At the r2SCAN level, Ge on Y's site next to interstitial H in cubic Y2O3 (space group Ia-3) (in its lowest form at each charge) (remark: the pair may not be bound; its two charges lie on unlike sites or axes; not checked against measurements) shows a transition level ε(0/2-) measured from the VBM of 3.28 eV, a pressure coefficient of the (0/-2) charge transition level with respect to the valence band edge of 11 meV/GPa and a pressure coefficient of E_C − ε(0/-2) of 16 meV/GPa.